- orthorhombic TcCo3Bi4O12 [Pmm2, No. 25]: r2SCAN meta-GGA (remark: the magnetic order is undecided) largest atomic moment 2.62 μB, magnetisation 0.17 T
- rhombohedral AcLiTeF2 [R-3m, No. 166]: HSE06 hybrid DFT volume 20 Å³ per atom
- NaMnFeOsO6 [R3]: r2SCAN meta-GGA density 6.65 g/cm³, energy above competing phases 87 meV/atom, cohesive energy 5.00 eV/atom, states at Fermi level 0.17 per eV per atom
- tetragonal ordered Cd0.5Zn0.5S [I-42d, No. 122]: HSEsol theoretical band gap 2.5 eV
- triclinic VNbO5 [P-1, No. 2]: r2SCAN meta-GGA net magnetic moment 0.0 μB per atom
- hexagonal VNbScB6 [P-6m2, No. 187]: r2SCAN meta-GGA largest atomic moment 0.82 μB, magnetisation 0.00 T, size of the spin polarisation at Fermi level 0.0 %, lead of parallel spins over the best other order -9 meV per magnetic atom
- cubic Cd5Rh2Sc5 [F-43m, No. 216], spin polarisation off: r2SCAN meta-GGA formation energy -0.5 eV per atom
- orthorhombic NiTi2 [Fddd, No. 70]: DFT (PBE) bulk modulus 139 GPa
- orthorhombic Ba2SiH [Pmn2_1, No. 31]: r2SCAN meta-GGA theoretical band gap 0.5 eV
- LuScS3 [Pnma]: r2SCAN meta-GGA density 5.06 g/cm³, energy above competing phases 38 meV/atom, cohesive energy 5.67 eV/atom
- Na3Ni2O4I [P21/m]: r2SCAN meta-GGA formation energy -1.3 eV per atom
- rhombohedral La3Te2I2 [R-3m, No. 166]: r2SCAN+rVV10 volume 37 Å³ per atom